compound & method & remark & σ of the occupied KS level of H over sites, charge -1 [eV] \\
\hline
interstitial H in amorphous In-Ta oxide (In:Ta = 5:1) & hybrid DFT (HSE06) & a learned potential made the glass; probably too shallow; leaves out levels buried in the valence band & 0.21 \\
interstitial H in amorphous In-Ga-Mg oxide (In:Ga:Mg = 1:1:1) & HSE06 (relaxed in HSE06) & a learned potential made the glass; probably too shallow; leaves out levels buried in the valence band & 0.24 \\